tetragonal Ca2Sc2Sb2P (I4/mmm), neutral scandium-site vacancy, 35-atom simulation cell, with respect to the elemental phases
functional: LDA
remark: doubtful: it includes the strain energy of another functional's geometry
formation energy: 1.41 eV

tetragonal Ba2InO4 (I4/mmm), (100) surface, 10.5-Å-thick slab
functional: LDA
density of states within about 0.2 eV of the Fermi level: 1.259 states/eV per atom

Zr2TiPd5 (I4/mmm)
functional: r2SCAN
volume: 16.8 Å³ per atom

orthorhombic HfIn2 (Cmmm), (010) surface, 6.7-Å-thick slab
functional: HSE06
work function: 3.97 eV

tetragonal HgZn4STe4 (I-4)
functional: GAM
volume: 30.3 Å³ per atom

tetragonal TaMo2MnRu2 (I4/mmm)
functional: PBEsol
volume: 14.3 Å³ per atom

tetragonal Ni8Si (I4/mmm), neutral antisite silicon on the nickel sublattice (next to 10 Ni and 2 Si), 27-site supercell
functional: PBEsol
density of states within about 0.4 eV of the Fermi level: 1.254 states/eV per atom
spin polarisation near the Fermi level: -11.63 %
net spin moment of the cell: 2.801 μB
largest spin moment on one atom: 0.170 μB

orthorhombic TaIr (Pmma), (100) surface, 6.9-Å-thick slab
functional: r2SCAN
work function: 4.67 eV